* ScNi3Ga2 in P63/mmc, (10-10) surface, 7.0 Å film: r2SCAN mean nearest-neighbor separation 2.427 Å, z_max − z_min of the slab's atomic positions 5.818 Å, shortest nearest-neighbor distance 2.365 Å
* Y5LaSb6 in C2/m, No. 12, (0 1 0) surface, film thickness 6.5 Å: r2SCAN mean nearest-neighbor separation 3.078 Å, z_max − z_min of the slab's atomic positions 4.741 Å, shortest nearest-neighbor distance 3.006 Å
* Ce3Rh2 in R-3, (0001) surface, 10.6 Å film: PBEsol mean nearest-neighbor separation 2.647 Å, z_max − z_min of the slab's atomic positions 9.454 Å, shortest nearest-neighbor distance 2.521 Å
* SnHfS2Te2 in P2/m, No. 10, 2D form, N = 2 layers: r²SCAN+D3(BJ) mean nearest-neighbor separation 2.658 Å, distance between the outermost atomic planes 10.29 Å, mean layer spacing 6.547 Å